Calculations on Co1 Fe3 Ni7 Pd1 (Pmm2) ((001) plane strained biaxially by +1.5%) with PET-OMat-S (machine-learned potential) yield an elastic strain energy of 3.078 meV/atom and a mean in-plane normal stress in the tension-positive convention of 2.845 GPa.
With SCAN, we obtain for Sn7Si (P3m1) (+1.5% biaxial strain in the (0001) plane, other dimensions held) an elastic strain energy of 4.932 meV/atom and a mean in-plane normal stress in the tension-positive convention of 1.544 GPa.
With MACE-MPA-0 (machine-learned potential), we obtain for O4 Si1 Sn1 (Cmmm) ((010) plane strained biaxially by -1.2%) an elastic strain energy of 6.664 meV/atom and a mean in-plane normal stress in the tension-positive convention of -8.845 GPa.
With GFN1-xTB (tight binding), we obtain for Mo2 S1 Se3 (P3m1) ((0001) plane strained biaxially by -1.5%) (remark: doubtful: it relaxed to a cell whose proportions differ from the given one's by over 8%) an elastic strain energy of 4.713 meV/atom and a mean in-plane normal stress in the tension-positive convention of -2.579 GPa.
With MACE-MPA-0 (machine-learned potential), we obtain for Co8 Ta3 Ti1 (P3m1) (uniaxial strain ε = -0.75% along [0001]) an elastic strain energy of 0.449 meV/atom and a stress along the uniaxial loading direction (positive for tension) of -1.507 GPa.
Calculations on Co6 Ta1 Ti1 (P4/mmm) ([110], [001] shear strain component = +3.38%) with EAM (force field) yield an elastic strain energy of 4.414 meV/atom and a shear stress component of 3.351 GPa.
With DFT-PBE, we obtain for Ba2BiTaO6 (Pmm2) (+4.5% biaxial strain in the (100) plane) an elastic strain energy of 20.32 meV/atom and a mean in-plane normal stress in the tension-positive convention of 3.729 GPa.
With SevenNet-l3i5 (machine-learned potential), we obtain for Ge1 Sn4 (R-3m) (uniaxial strain ε = +1.2% along [010]) an elastic strain energy of 0.369 meV/atom and a stress along the uniaxial loading direction (positive for tension) of 0.298 GPa.
Calculations on orthorhombic tridymite (SiO2) (C2221) (uniaxial strain ε = +1.5% along [010]) with CHGNet 0.3.0 (machine-learned potential) yield an elastic strain energy of 0.552 meV/atom and a stress along the uniaxial loading direction (positive for tension) of 0.343 GPa.
With GFN1-xTB (tight binding), we obtain for Bi2 Se3 (Pnma) ((010) plane strained biaxially by -1.6%) an elastic strain energy of 3.966 meV/atom and a mean in-plane normal stress in the tension-positive convention of -1.602 GPa.
With Stillinger-Weber (force field), we obtain for Cd4 Hg2 S1 Te5 (P3m1) (uniaxial strain ε = -1% along [0001]) an elastic strain energy of 0.597 meV/atom and a stress along the uniaxial loading direction (positive for tension) of -0.593 GPa.
Calculations on Al5As4Sb (I-4m2) (-1% biaxial strain in the (001) plane) with PBE+D3(BJ) yield an elastic strain energy of 1.583 meV/atom and a mean in-plane normal stress in the tension-positive convention of -1.069 GPa.
Calculations on Ge3 Ni4 Si1 (Pm) ((010) plane strained biaxially by -0.75%) with SevenNet-l3i5 (machine-learned potential) yield an elastic strain energy of 0.474 meV/atom and a mean in-plane normal stress in the tension-positive convention of -0.784 GPa.
Calculations on cubic CsCdCl3 (+3% biaxial strain in (001), no Poisson relaxation) with DFT-PBEsol yield an elastic strain energy of 11.77 meV/atom and a mean in-plane normal stress in the tension-positive convention of 2.103 GPa.
With CHGNet 0.3.0 (machine-learned potential), we obtain for Hf1 Se8 Ti2 Zr1 (Pmm2) ((001) plane strained biaxially by +2%) an elastic strain energy of 6.397 meV/atom and a mean in-plane normal stress in the tension-positive convention of 2.017 GPa.
Calculations on As1 F5 (I4/m) ((001) plane strained biaxially by +0.5%) with rev-vdW-DF2 yield an elastic strain energy of -0.052 meV/atom and a mean in-plane normal stress in the tension-positive convention of 0.097 GPa.
With PET-MAD-S 1.6 (machine-learned potential), we obtain for Mo2 W3 (C2/m) ([001], [010] shear strain component = +4.5%) an elastic strain energy of 11.01 meV/atom and a shear stress component of 5.016 GPa.
Calculations on Ge1 N2 O1 Si1 (Cc) (+3% biaxial strain in (001), no Poisson relaxation) with PET-OMAD-S (machine-learned potential) yield an elastic strain energy of 19.33 meV/atom and a mean in-plane normal stress in the tension-positive convention of 8.053 GPa.
Calculations on orthorhombic Ba2LaCu3O7 ((001) plane strained biaxially by -3%) with PET-OMat-S (machine-learned potential) yield an elastic strain energy of 20.99 meV/atom and a mean in-plane normal stress in the tension-positive convention of -8.276 GPa.
Calculations on As1 B1 (P63/mmc) ((0001) plane strained biaxially by -3%) with r2SCAN+rVV10 yield an elastic strain energy of 52.49 meV/atom and a mean in-plane normal stress in the tension-positive convention of -16.36 GPa.
Calculations on In4Se3S (Cm) (+1.5% biaxial strain in the (100) plane) with PBE+D3(BJ) yield an elastic strain energy of 2.898 meV/atom and a mean in-plane normal stress in the tension-positive convention of 1.072 GPa.
With MACE-MPA-0 (machine-learned potential), we obtain for Ba2 Cu3 O7 Y1 (Pmmm) (uniaxial strain ε = +2% along [100]) an elastic strain energy of 2.486 meV/atom and a stress along the uniaxial loading direction (positive for tension) of 2.875 GPa.
Calculations on MgZn2O3 (Cm) (+1.5% biaxial strain in the (001) plane) with PET-OMAD-S (machine-learned potential) yield an elastic strain energy of 2.764 meV/atom and a mean in-plane normal stress in the tension-positive convention of 2.479 GPa.
With PET-MAD-S 1.6 (machine-learned potential), we obtain for Ge1 N4 Si2 (P21/m) ((001) plane strained biaxially by -2.4%) an elastic strain energy of 17.23 meV/atom and a mean in-plane normal stress in the tension-positive convention of -10.84 GPa.
Calculations on CoNi2Al3 (P4/mmm) (+2% biaxial strain in the (001) plane) with EAM (force field) yield an elastic strain energy of 5.780 meV/atom and a mean in-plane normal stress in the tension-positive convention of 4.056 GPa.
With DFT-PBE, we obtain for Ga3Al2Sb5 (R3m) (+4.5% biaxial strain in the (0001) plane) an elastic strain energy of 35.67 meV/atom and a mean in-plane normal stress in the tension-positive convention of 3.897 GPa.
With MS2, we obtain for Li2 Nb1 O6 Ta1 (I4mm) ((001) plane strained biaxially by -0.75%) an elastic strain energy of 1.352 meV/atom and a mean in-plane normal stress in the tension-positive convention of -2.113 GPa.
With MACE-MPA-0 (machine-learned potential), we obtain for Ge1 Ni2 Si1 (Pmc21) (uniaxial strain ε = +1.5% along [100]) an elastic strain energy of 0.533 meV/atom and a stress along the uniaxial loading direction (positive for tension) of 0.917 GPa.
Calculations on ReMoO6 (P4/mmm) (-2% biaxial strain in the (001) plane) with PET-MAD-S 1.6 (machine-learned potential) yield an elastic strain energy of 23.14 meV/atom and a mean in-plane normal stress in the tension-positive convention of -14.77 GPa.
Calculations on Ge1 Pt2 Si1 Ti2 (R3m) ((0001) plane strained biaxially by +0.8%) with optB88-vdW (remark: doubtful: it includes the strain energy of another functional's geometry) yield an elastic strain energy of 1.613 meV/atom.
With PET-OMAD-S (machine-learned potential), we obtain for Cd4Te3Se (P-43m) (-1.5% biaxial strain in the (111) plane) an elastic strain energy of 3.293 meV/atom and a mean in-plane normal stress in the tension-positive convention of -1.085 GPa.
With rigid-ion Morse (force field), we obtain for Ba2 O6 Sn1 Ti1 (P4/mmm) (uniaxial strain ε = +3% along [100]) an elastic strain energy of 6.083 meV/atom and a stress along the uniaxial loading direction (positive for tension) of 4.687 GPa.